{"compound": "In1 S1 Sc2", "space_group": "R-3m", "method": "GGA-PBEsol", "N(E) within ~0.2 eV of EF [states/eV per atom]": 0.485, "⟨vF⟩ [10⁵ m/s]": 4.289}
{"compound": "Cr5 Ti3", "space_group": "Im-3m", "system": "same cell size and shape as V3Cr5", "method": "GGA-PBEsol", "N(E) within ~0.2 eV of EF [states/eV per atom]": 1.424, "largest atomic spin magnetic moment [μB]": 0.000}
{"compound": "B3 Cr2", "space_group": "Cmcm", "system": "+3.6% shear deformation between [100] and [001]", "method": "WC", "N(E) within ~0.2 eV of EF [states/eV per atom]": 0.636}
{"compound": "Au2 In1 Ni2 Pd1", "space_group": "P3m1", "method": "r²SCAN", "remark": "doubtful: this method may have relaxed the cell to another structure than the given one", "N(E) within ~0.2 eV of EF [states/eV per atom]": 0.672}
{"compound": "Nb2 Ni1 Ta1 W4", "space_group": "C2/m", "method": "r²SCAN", "N(E) within ~0.2 eV of EF [states/eV per atom]": 0.785}
{"compound": "Hf1 Ni1 O6 Sr2", "space_group": "P4/mmm", "method": "GGA-PBEsol", "remark": "doubtful: the average over energy may be far from the value at the Fermi level itself, and can even change the other way", "N(E) within ~0.2 eV of EF [states/eV per atom]": 0.902}
{"compound": "Ga4BN4Sb", "space_group": "R3m", "method": "GGA-PBEsol", "N(E) within ~0.2 eV of EF [states/eV per atom]": 0.094}
{"compound": "ScTaPt4Ga2", "space_group": "P-6m2", "system": "at 6 GPa", "method": "optB88-vdW", "N(E) within ~0.2 eV of EF [states/eV per atom]": 0.448}
{"compound": "MnFe3Al4", "space_group": "P4/mmm", "method": "r²SCAN+rVV10", "remark": "doubtful: the cells may be in different spin or electronic states, so their differences needn't come from the stated change", "N(E) within ~0.2 eV of EF [states/eV per atom]": 0.508, "spin polarization around the Fermi energy [%]": -22.03, "largest atomic spin magnetic moment [μB]": 2.899, "local orbital moment on the most magnetic species [μB]": 0.019}
{"compound": "Co3 Cu1 Ta1 Ti1", "space_group": "R3m", "system": "[0001] axis strained uniaxially by +0.8%", "method": "r²SCAN+SOC", "N(E) within ~0.2 eV of EF [states/eV per atom]": 1.179, "ΔE vs. the undeformed cell [meV/atom]": 0.855, "stress along the uniaxial loading direction (positive for tension) [GPa]": 2.509}
{"compound": "C1 Ti6", "space_group": "P-31m", "system": "same cell size and shape as Hf6C", "method": "HSE", "N(E) within ~0.2 eV of EF [states/eV per atom]": 0.323}
{"compound": "Ni1 S6 Ti3", "space_group": "R-3", "method": "GFN1-xTB (tight binding)", "remark": "doubtful: it relaxed to a cell whose proportions differ from the given one's by over 8%", "N(E) within ~0.2 eV of EF [states/eV per atom]": 2.192}
{"compound": "As1 Ga4 N2 Sb1", "space_group": "Pmm2", "method": "r²SCAN", "N(E) within ~0.2 eV of EF [states/eV per atom]": 0.175}
{"compound": "Al1 Ga1 Zn8", "space_group": "C2/m", "system": "(001) plane strained biaxially by -1%", "method": "HISS", "N(E) within ~0.2 eV of EF [states/eV per atom]": 0.233, "average of the two in-plane principal stresses (tension taken as positive) [GPa]": -1.569}
{"compound": "Hf4 Mo1", "space_group": "C2/m", "method": "GGA-PBEsol", "N(E) within ~0.2 eV of EF [states/eV per atom]": 1.035, "total energy with respect to the R-3m structure [meV/atom]": 12.73}
{"compound": "As3 B2 In2 N1", "space_group": "Amm2", "system": "at 3 GPa", "method": "BLYP", "remark": "doubtful", "N(E) within ~0.2 eV of EF [states/eV per atom]": 0.461}
{"compound": "Au2 Cu1 Ga1", "space_group": "Fm-3m", "method": "GGA-PBEsol", "N(E) within ~0.2 eV of EF [states/eV per atom]": 0.281, "⟨vF⟩ [10⁵ m/s]": 12.00}
{"compound": "As1 Si1 Te2 Ti2", "space_group": "P-4m2", "method": "rVV10", "N(E) within ~0.2 eV of EF [states/eV per atom]": 0.370, "Hill-averaged shear modulus GH [GPa]": 30.62, "VRH-averaged elastic modulus E [GPa]": 76.19, "c11 [GPa]": 150.1, "c12 [GPa]": 43.39, "c13 [GPa]": 21.53}
{"compound": "Mo1 Si1 V2", "space_group": "Ama2", "method": "HSE", "N(E) within ~0.2 eV of EF [states/eV per atom]": 0.239}
{"compound": "Ru1 Sc1 Zn5", "space_group": "P4/mmm", "system": "(001) plane strained biaxially by +2.4%", "method": "r²SCAN", "N(E) within ~0.2 eV of EF [states/eV per atom]": 0.583, "ΔE vs. the undeformed cell [meV/atom]": 4.160, "average of the two in-plane principal stresses (tension taken as positive) [GPa]": 1.580}
{"compound": "Mg3Pt3Ga2", "space_group": "Immm", "method": "r²SCAN", "N(E) within ~0.2 eV of EF [states/eV per atom]": 0.268}
{"compound": "Co1 Ge2 Ru1 Y1", "space_group": "I-4m2", "method": "r²SCAN", "N(E) within ~0.2 eV of EF [states/eV per atom]": 0.405}
{"compound": "Li1 Mg1 Pb1 Pt1", "space_group": "F-43m", "method": "WC", "N(E) within ~0.2 eV of EF [states/eV per atom]": 0.267, "⟨vF⟩ [10⁵ m/s]": 9.555}
{"compound": "Nb1 Pt1 S2 Se2", "space_group": "Pm", "system": "at 3 GPa", "method": "GFN1-xTB (tight binding)", "remark": "doubtful: it relaxed to a cell whose proportions differ from the given one's by over 8%", "N(E) within ~0.2 eV of EF [states/eV per atom]": 0.623}